Calculated properties

Ni diffusion along the Σ9 (221)[1-10] symmetric tilt grain boundary in fcc Cu | RPBE (remark: the same calculation in r2SCAN missed its lab check) | migration barrier of the Ni_Cu–V_Cu complex in the [1-10] direction 0.43 eV | migration barrier of the Ni_Cu–V_Cu complex in the [11-4] direction 0.43 eV | diffusion barrier of the Ni interstitial or interstitialcy along [1-10] 0.36 eV | diffusion barrier of the Ni interstitial or interstitialcy along [11-4] 0.45 eV